First-principles data

Calculations on a Cd atom occupying a Mg lattice site (Cd<sub>Mg</sub>) in ordered CaMg<sub>0.5</sub>Zn<sub>1.5</sub> (P6<sub>3</sub>/mmc, #194) (sublattice concentration 1/6) with r²SCAN yield a unit cell dimension a of 5.711 Å, a unit cell dimension c of 9.105 Å, an avg. dopant–NN distance (6 neighbors) of 2.855 Å and a relative change in mean atomic volume of -0.510 %.

With GGA-PBEsol, we obtain for Rh substituting for Fe in cubic perovskite SrFeO3 (Pm-3m) (12.5% Rh) a unit cell dimension a of 3.798 Å, an avg. dopant–NN distance (6 neighbors) of 1.971 Å and a relative change in mean atomic volume of 0.903 %.